DFT results

CaLaPt4Sn2 (space group P-6m2) | BEEF-vdW | N(E) within ~0.4 eV of EF 0.509 states/eV per atom
hexagonal CaPt₄Ga₆ intermetallic (space group P6̄m2) | DFT (PBEsol) | N(E) within ~0.4 eV of EF 0.371 states/eV per atom
AuInBi (space group P63mc), (11-20) surface, 9.0 Å film | HSE06 hybrid DFT (remark: doubtful: it includes the strain energy of another functional's geometry) | surface energy 0.29 J/m^2
orthorhombic BaRu₂Ge₂ (barium ruthenium germanide) (space group Fddd), (100)-oriented surface, 6.3 Å thick | HSE06 hybrid DFT | computed energy gap 0.00 eV
tetragonal FePt₄ intermetallic (space group I4/m) | SevenNet-l3i5 (machine-learned potential) | volume per atom 14.8 Å³/atom
orthorhombic MnNi₅ intermetallic (space group Cmmm), (010)-oriented surface, 15.7 Å thick | DFT (PBEsol) | mean nearest-neighbour (NN) spacing 2.433 Å | extent of the slab's atomic coordinates along the surface normal 13.83 Å | closest atom–atom distance 2.404 Å
LaBSiO₅ stillwellite (space group P3₁), neutral helium in an interstitial position (Heᵢ), 24-atom supercell, referenced to the pure elements | r2SCAN meta-GGA | E_f 0.98 eV
tetragonal Ti₅CN₄ (space group I4/mmm), (110)-oriented surface, 6.3 Å thick | TM (remark: doubtful: it includes the strain energy of another functional's geometry) | surface energy 1.70 J/m^2